Crystal & Symmetry & Case & Theory & Remark & ΔH$_f$ [eV atom⁻¹] & experiment \\
\hline
ThFe2Ge2 & I4/mmm & - & PBEsol & - & -0.6 & - \\
Ag6AsPO8 & R3 & - & PBEsol+D3 & doubtful: it includes the strain energy of another functional's geometry & -0.8 & - \\
La5Ag4 & C2/m & - & HSE06 & doubtful: it includes the strain energy of another functional's geometry & -0.2 & - \\
PdIn$_2$ & I4/mcm & - & LAK & - & -0.4 & - \\
ScAuGa & Pnma & - & LDA & doubtful: it includes the strain energy of another functional's geometry & -0.8 & - \\
GeSi7C7Sn & R3m & - & r²SCAN+SOC & doubtful: it includes the strain energy of another functional's geometry & 0.1 & - \\
Ru$_3$ZnSi$_2$ & P4/mmm & - & r2SCAN & - & -0.5 & - \\
MgScZr2 & P4mm & - & HSE06 & doubtful: it includes the strain energy of another functional's geometry & 0.0 & - \\
Hf2Si & I4/mcm & - & r²SCAN+SOC & doubtful: it includes the strain energy of another functional's geometry & -0.8 & formation enthalpy -190 kJ/mol (298 K) \\
Ta$_5$V$_2$C$_7$ & R-3m & - & rev-vdW-DF2 & doubtful: it includes the strain energy of another functional's geometry & -0.6 & - \\
Y$_2$ScIn$_3$Se$_6$ & C2/m & - & PET-OMat-S (machine-learned potential) & - & -1.3 & - \\
TaRuCo$_2$ & I4/mmm & - & HSE06 & doubtful: it includes the strain energy of another functional's geometry & 0.2 & - \\
Zr$_3$TiSe$_2$Te$_6$ & P2/m & nanosheet, 1-layer slab & r²SCAN+D3(BJ) & - & -1.0 & - \\
Mg$_2$CdSe$_2$Te & Cmc2$_1$ & - & r2SCAN & - & -1.1 & - \\
BaIn & Cmcm & - & PET-OMat-S (machine-learned potential) & - & -0.4 & - \\
Li$_3$AgCu$_2$P$_2$S$_8$ & C2 & - & HSE06 & - & -0.7 & - \\